Calculated properties

Task: estimate the r2SCAN result for an Y dopant on a Zr site in rock-salt ZrN (1/16 substitution).
Answer: near-Fermi-level density of states (DOS, window half-width ≈ 0.4 eV) 0.309 states/eV per atom

Q: What does r2SCAN+SOC give for a Ta dopant on a Hf site in trigonal HfGe2 (P3212) (1/9 substitution)?
A: The near-Fermi-level density of states (DOS, window half-width ≈ 0.4 eV) is 0.319 states/eV per atom.

Q: What does LDA give for monoclinic SnNi2SeS2 (C2/m)?
A: The near-Fermi-level density of states (DOS, window half-width ≈ 0.4 eV) is 0.540 states/eV per atom.

Q: What does optB88-vdW give for Si substituting for As (site 3 of 3) in Al5BN3As3 (P3m1) (1 in 12)?
A: The near-Fermi-level density of states (DOS, window half-width ≈ 0.4 eV) is 0.123 states/eV per atom.

Q: What does LDA give for a vanadium dopant on a Ta site (site 2 of 2) in 6R-TaS2 (R3m) (1/8 substitution)?
A: The near-Fermi-level density of states (DOS, window half-width ≈ 0.4 eV) is 0.536 states/eV per atom, the spin polarization near the Fermi level is -2.62 %, the net spin magnetic moment per cell is 1.093 Bohr magnetons and the largest local magnetic moment (spin contribution) is 0.795 Bohr magnetons.

Task: estimate the SOGGA11 result for cubic Ti2VIr (Fm-3m).
Answer: near-Fermi-level density of states (DOS, window half-width ≈ 0.4 eV) 1.357 states/eV per atom, spin polarization near the Fermi level -3.82 % and largest local magnetic moment (spin contribution) 0.166 Bohr magnetons

Task: estimate the PBEsol result for a Sb dopant on a Hf site in tetragonal HfNi2Si2 (I4/mmm) (1/5 substitution).
Answer: near-Fermi-level density of states (DOS, window half-width ≈ 0.4 eV) 0.518 states/eV per atom

Q: What does PBEsol give for a Zr dopant on a Ca site in rhombohedral CaAu2Al (R-3m) (1/8 substitution)?
A: The near-Fermi-level density of states (DOS, window half-width ≈ 0.4 eV) is 0.425 states/eV per atom.

Q: What does r2SCAN give for a Nb dopant on a Ti site in tetragonal Ti2TaCo3 (P4/mmm) (1/8 substitution)?
A: The near-Fermi-level density of states (DOS, window half-width ≈ 0.4 eV) is 1.028 states/eV per atom.

Task: estimate the r2SCAN result for an As dopant on a Ge site in orthorhombic Hf3Ru4Ge (Pmmm) (1/4 substitution).
Answer: near-Fermi-level density of states (DOS, window half-width ≈ 0.4 eV) 0.274 states/eV per atom

Task: estimate the HSE06 result for a neutral Pt vacancy in Sc3Pt2Au (P4/mmm) (24-atom cell) (remark: doubtful: the average over energy may be far from the value at the Fermi level itself, and can even change the other way).
Answer: near-Fermi-level density of states (DOS, window half-width ≈ 0.4 eV) 0.510 states/eV per atom

Q: What does r2SCAN+rVV10 give for monoclinic Zr2TaS5Te (Cm)?
A: The near-Fermi-level density of states (DOS, window half-width ≈ 0.4 eV) is 0.383 states/eV per atom.